Calculations on Mg$_4$GeSiO$_8$ [P3m1] with revPBE yield a calculated widest gap near the Fermi level of 3.981 eV and a calculated gap between filled and empty levels of 3.981 eV.

Calculations on a (111)-oriented surface of c-Si (15.7 Å film, hydrogen-capped) with DFT (r2SCAN) yield an electron affinity of 3.80 eV.

With DFT (PBE), we obtain for a neutral N vacancy (site 1 of 4) in Ge3Si3N8 [C2] (28-atom cell) (remark: doubtful: the moment doesn't fit the electron count, so bands are partly filled on this k-mesh) a calculated widest gap near the Fermi level of 0.794 eV and a calculated gap between filled and empty levels of 0.000 eV.

With r²SCAN+D3(BJ), we obtain for a (110)-oriented surface of CsKF$_2$ [P4/mmm] (5.7 Å film) (remark: doubtful: it includes the strain energy of another functional's geometry) a surface energy of 0.19 J/m2.

Calculations on the (010) surface of Si2GeN4 [P21/m] (5.9 Å film) with DFT (PBEsol) yield a mean distance to the nearest neighbour of 1.692 Å, a distance between the film's outermost nuclei of 4.954 Å and a shortest distance between two atoms of 1.613 Å.

Calculations on a sheet of CrSBr [Pmmn] (1 layer) with MS2 yield an electron affinity of 4.99 eV.

Calculations on a (010)-oriented surface of CoNiGeSi [Pmc2$_1$] (5.8 Å film) with DFT (r2SCAN) yield a work function of 4.33 eV.

Calculations on V_Al^{×} (site 2 of 2) in InGaAl2O6 (indium gallium aluminum oxide) [R3, No. 146] (relative to the pure elements, supercell of 40 atoms) with DFT (PBEsol) yield a formation energy of 11.81 eV.

With DFT (PBEsol), we obtain for a (11-20)-oriented surface of ZrMoP$_2$ [P-6m2] (6.6 Å film) a mean distance to the nearest neighbour of 2.429 Å, a distance between the film's outermost nuclei of 4.897 Å and a shortest distance between two atoms of 2.357 Å.

Calculations on a nanosheet of AgBiPCl [R3m] (1 layer) with PBEsol+D3 (remark: doubtful) yield a work function of 3.75 eV.

Calculations on TiNb$_2$N$_3$ [Cmcm] with PET-OMat-S (machine-learned potential) yield a formation energy of -1.27 eV/atom.

Calculations on a (010)-oriented surface of In$_2$GaAs$_2$Sb [Imm2] (13.1 Å film) with DFT (PBEsol) yield an electron affinity of 4.18 eV.